DFT results

We ran PBEsol on WTiO4 [Cmmm] and found that its mean atomic volume is 10.8 Å^3/atom.